Simulation summary

MACE-MPA-0 (machine-learned potential) run on Sc2IrCu (space group Fm-3m), +2.4% biaxial strain in the (110) plane, other dimensions held finished: lowest zone-centre optic mode frequency (negative when imaginary) = 54.38 cm⁻¹
DFT-PBEsol run on CsPbInCl6 (space group P312), under uniaxial strain of -2.4% in the [11-20] direction, other dimensions fixed finished: lowest zone-centre optic mode frequency (negative when imaginary) = -25.88 cm⁻¹
DFT-r2SCAN run on PtNi2Co3 (space group P4/mmm) finished: lowest zone-centre optic mode frequency (negative when imaginary) = 83.10 cm⁻¹
PET-OMat-S (machine-learned potential) run on AuSn (space group P21/m) finished: lowest zone-centre optic mode frequency (negative when imaginary) = 31.30 cm⁻¹
DFT-r2SCAN run on InAl2Sb3 (space group I-4m2) finished: lowest zone-centre optic mode frequency (negative when imaginary) = 50.36 cm⁻¹
DFT-r2SCAN run on BaPdZn2Si (space group I4mm), +3% shear strain between [110] and [001] finished: lowest zone-centre optic mode frequency (negative when imaginary) = 78.53 cm⁻¹
SevenNet-0 (machine-learned potential) run on PdGe (space group P213) finished: lowest zone-centre optic mode frequency (negative when imaginary) = 42.07 cm⁻¹
PET-OMat-S (machine-learned potential) run on LaNi2Ga2 (space group I4/mmm), keeping the LaAg2Ga2 lattice finished: lowest zone-centre optic mode frequency (negative when imaginary) = -41.13 cm⁻¹
PET-OMat-S (machine-learned potential) run on Mg3Rh2Au (space group Cmmm) finished: lowest zone-centre optic mode frequency (negative when imaginary) = 72.88 cm⁻¹
DFT-PBEsol run on RbBa2TlI6 (space group R3) finished: lowest zone-centre optic mode frequency (negative when imaginary) = 20.85 cm⁻¹, average high-frequency dielectric constant = 3.522, directionally averaged long-wavelength refractive index = 1.877, linear birefringence (e-ray index minus o-ray index) = -0.024
DFT-HSE06 run on In5Ga2P5As2 (space group R3m), (0001) biaxial strain, ε = -1.5% finished: lowest zone-centre optic mode frequency (negative when imaginary) = 31.44 cm⁻¹
DFT-PBEsol run on ordered Ga0.2In0.8P0.4As0.6 (space group Imm2), (001) biaxial strain, ε = +3% finished: lowest zone-centre optic mode frequency (negative when imaginary) = 45.20 cm⁻¹
PET-OMat-S (machine-learned potential) run on Ba2TeCl2 (space group P-3m1) finished: lowest zone-centre optic mode frequency (negative when imaginary) = 57.36 cm⁻¹, directionally averaged lattice thermal conductivity κL at room temperature = 1.858 W m⁻¹ K⁻¹, κL (⊥ c, 300 K) = 1.876 W m⁻¹ K⁻¹, κL,c(300 K) = 1.822 W m⁻¹ K⁻¹, orientation-averaged phonon thermal conductivity at room temperature for isotopically pure material = 1.867 W m⁻¹ K⁻¹
DFT-r2SCAN run on VNi (space group P21/m) finished: lowest zone-centre optic mode frequency (negative when imaginary) = 135.4 cm⁻¹
DFT-PBEsol run on Ba2LaAu (space group P4/mmm) finished: lowest zone-centre optic mode frequency (negative when imaginary) = 42.40 cm⁻¹
DFT-r2SCAN run on TaRu3In2 (space group P4/mmm) finished: lowest zone-centre optic mode frequency (negative when imaginary) = 83.64 cm⁻¹
DFT-r2SCAN run on ordered In0.5Ga0.5Sb0.5As0.5 (space group P4/nmm) finished: lowest zone-centre optic mode frequency (negative when imaginary) = 37.28 cm⁻¹
MACE-MPA-0 (machine-learned potential) run on CaCu4P2 (space group R-3m) finished: lowest zone-centre optic mode frequency (negative when imaginary) = 95.08 cm⁻¹
PET-OMat-S (machine-learned potential) run on ordered Hg0.4Zn0.6S0.4Te0.6 (space group R3m), (10-10) biaxial strain, ε = -1% finished: lowest zone-centre optic mode frequency (negative when imaginary) = 13.16 cm⁻¹
HSEsol run on MgNbCo2 (space group P4/mmm), on the lattice of MgNbPt2 finished: lowest zone-centre optic mode frequency (negative when imaginary) = 69.45 cm⁻¹
DFT-PBEsol run on LaPd4Pt (space group Cmmm) finished: lowest zone-centre optic mode frequency (negative when imaginary) = 35.69 cm⁻¹
DFT-r2SCAN run on ordered Cd0.4Zn0.6Se (space group I-4m2) finished: lowest zone-centre optic mode frequency (negative when imaginary) = 37.66 cm⁻¹, directionally averaged lattice thermal conductivity κL at room temperature = 6.372 W m⁻¹ K⁻¹, κL (⊥ c, 300 K) = 7.172 W m⁻¹ K⁻¹, orientation-averaged phonon thermal conductivity at room temperature for isotopically pure material = 6.524 W m⁻¹ K⁻¹
MACE-MPA-0 (machine-learned potential) run on ordered SrCaMgAs0.5P1.5 (space group Cm), applied [001]–[010] shear of +0.75% finished: lowest zone-centre optic mode frequency (negative when imaginary) = 70.20 cm⁻¹
DFT-PBEsol run on In3BSbAs3 (space group Amm2) finished: lowest zone-centre optic mode frequency (negative when imaginary) = 34.81 cm⁻¹
rev-vdW-DF2 run on Ti2Sn (space group I4/mmm), applied [001]–[100] shear of +1.2% finished: lowest zone-centre optic mode frequency (negative when imaginary) = 174.9 cm⁻¹
PET-OMat-S (machine-learned potential) run on ordered In0.25Ga0.75P (space group Pm) finished: lowest zone-centre optic mode frequency (negative when imaginary) = 56.20 cm⁻¹
r²SCAN+rVV10 run on SnTe2 (space group P63/mmc) (remark: doubtful) finished: lowest zone-centre optic mode frequency (negative when imaginary) = -29.81 cm⁻¹
DFT-PBEsol run on Ba2IrZnN (space group P4/mmm), -1% uniaxial strain along [110] finished: lowest zone-centre optic mode frequency (negative when imaginary) = 19.42 cm⁻¹
DFT-r2SCAN run on MgLu2HfO6 (space group R-3) finished: lowest zone-centre optic mode frequency (negative when imaginary) = 110.8 cm⁻¹, directionally averaged lattice thermal conductivity κL at room temperature = 7.274 W m⁻¹ K⁻¹, κL (⊥ c, 300 K) = 9.113 W m⁻¹ K⁻¹, κL,c(300 K) = 3.597 W m⁻¹ K⁻¹, orientation-averaged phonon thermal conductivity at room temperature for isotopically pure material = 7.282 W m⁻¹ K⁻¹
DFT-r2SCAN run on ordered BaAs0.25P2.75 (space group P1) finished: lowest zone-centre optic mode frequency (negative when imaginary) = 55.26 cm⁻¹
DFT-r2SCAN run on SrCaCdAsSb (space group Cmc21), uniaxial strain ∥ [100]: +2% finished: lowest zone-centre optic mode frequency (negative when imaginary) = 49.73 cm⁻¹
SevenNet-0 (machine-learned potential) run on MgO (space group P3m1), keeping the ZnO lattice finished: lowest zone-centre optic mode frequency (negative when imaginary) = 92.40 cm⁻¹